Simulation summary

Within r2SCAN+rVV10, monoclinic AsCsS2 (space group C2/m, #12) is found to have a shear modulus G of 7 GPa and a modulus of elasticity of 17 GPa.